Calculated properties

a mean-field microkinetic model on r2SCAN+rVV10//rev-vdW-DF2 (worse than guessing on published processes) predicts that Rh thermal ALD process [RhCl(CO)2]2/N2H4 on Rh(211) (doses: 10 Pa for 2 s then 100 Pa for 10 s, with 5 s purges) (remark: this model missed its lab check; every site acts as a step edge in the model; the model has no sink for the precursor's carbon, so any that stays limits growth; the slab's lower magnetic state isn't used; self-limited growth) has a net growth per cycle of rhodium at a deposition temperature of 100 °C of 6.3 atoms/nm².